DFT results

ωB97M-V/SMD//B3LYP-D4 gives the aqueous cleavage of the Si-N bond of Si(OH)2F-NHSiH3 (a cluster model of silicon nitride) by HF2⁻ with NH4⁺ (3 further explicit waters, etchant at 1 mol/L, its parts already together, associative path) (remark: this method missed its lab check; ωB97M-V's Si-N barriers are far below those from measured etch rates) an effective activation Gibbs energy at 25 °C (maximum rise above the lowest preceding minimum, reactants included) of 42.2 kJ/mol and a per-bond log10 TST rate (rate in s⁻¹) for 1 M preassociated etchant at T = 25 °C of 5.4.